Simulation summary

Calculations on the (110) surface plane of MoV in Fd-3m, cubic (17.2 Å film) with PBEsol yield a density of states within about 0.2 eV of the Fermi energy of 0.917 states/eV per atom.